rev-vdW-DF2 gives cyclo-CCCHCHCHCH_ads at the Ru(10$\bar{1}$5) surface (remark: this method missed its lab check) a formation energy (against CH4(g) and H2(g)) of 4.91 eV.

RPBE//rev-vdW-DF2 predicts that atomic O adsorbed on Ir(111) precovered with 3.1 acac per nm² (1.61 nm² cell, acac: acetylacetonate) (remark: the same calculation in rev-vdW-DF2 missed its lab check on clean surfaces; the layer rearranges into a lower form than its reference; the search may have missed a lower arrangement of the layer) has a formation energy (against H2O(g) and H2(g)) of 1.13 eV.

r2SCAN+rVV10//rev-vdW-DF2 gives SiHN(CH$_3$)$_2$* on Mo(321) (remark: the same calculation in rev-vdW-DF2 missed its lab check) a formation energy (against CH4(g), NH3(g), SiH4(g) and H2(g)) of -1.18 eV.

hybrid DFT (HSE06) gives a hole-induced peroxide defect (self-trapped holes, net charge +2) in underdense amorphous InGaZnO$_4$ (4.75 g/cm³) (on atoms within a few Å of an O site at the VBM, initially bonded to Zn (1.85 Å), Zn (1.91 Å) and In (2.08 Å), E$_F$ at the CBM, relative to the defect-free film) (remark: a learned potential made the glass; not checked against measurements, and a related check on crystals missed; one site in one model; includes a lasting rearrangement of the glass) a formation energy (charge +2) of 4.12 eV.

r2SCAN+rVV10//rev-vdW-DF2 predicts that CH$_3$C(O)CHCHCHCH* on Rh(111) (remark: the same calculation in rev-vdW-DF2 missed its lab check; the slab's lower magnetic state isn't used) has a formation energy (against CH4(g), H2O(g) and H2(g)) of 5.18 eV.